DFT results

PBEsol on HSE06 geometries run on diamond-cubic Ge (Fd-3m), N on Ge's site next to Si on Ge's site, at the measured lattice, charge 0, spin 1/2, about Cs symmetry, nucleus: Ge with 4 Ge at 2.45 Å, 4.0 Å from the atom with the most spin (remark: the isotropic part lacks core polarization) finished: isotropic hyperfine coupling A_iso of the ⁷³Ge nucleus = -13.2 MHz, ⁷³Ge anisotropic hf coupling A_aniso (A∥ = A_iso + 2A_aniso) = -1.68 MHz
PBEsol on HSE06 geometries run on rutile GeO2 (No. 136), vacancy–silicon defect pair (V_O–Si_Ge), charge +1, spin 1/2, about C2v symmetry, nucleus: Ge with 6 O at 1.87 to 1.91 Å, 3.42 Å from the atom with the most spin, mean of 4 alike (remark: this charge is never the stable one; the isotropic part lacks core polarization) finished: isotropic hyperfine coupling A_iso of the ⁷³Ge nucleus = -15.8 MHz, ⁷³Ge anisotropic hf coupling A_aniso (A∥ = A_iso + 2A_aniso) = -0.28 MHz
DD-PBE0 on HSE06 geometries run on monoclinic Ga2O3, titanium–germanium defect pair (Ti_Ga–Ge_Ga), charge +1, spin 1/2, on the Ga site with 4 O at a mean 1.84 Å and the Ga site with 6 O at a mean 2.00 Å, about C1 symmetry, nucleus: Ge with 4 O at 1.75 to 1.77 Å, part of the defect, 3.34 Å from the atom with the most spin (remark: rough, as it's sensitive to the k-mesh; the isotropic part lacks core polarization) finished: isotropic hyperfine coupling A_iso of the ⁷³Ge nucleus = -9.29 MHz, ⁷³Ge anisotropic hf coupling A_aniso (A∥ = A_iso + 2A_aniso) = -0.26 MHz
r2SCAN on HSE06 geometries run on monoclinic ZrO2 (P21/c), Ge on Zr's site next to Hf on Zr's site, charge +1, spin 1/2, about C1 symmetry, nucleus: Ge with 6 O at 1.85 to 2.15 Å, part of the defect, 2.88 Å from the atom with the most spin (remark: the isotropic part lacks core polarization) finished: isotropic hyperfine coupling A_iso of the ⁷³Ge nucleus = -0.09 MHz, ⁷³Ge anisotropic hf coupling A_aniso (A∥ = A_iso + 2A_aniso) = -0.10 MHz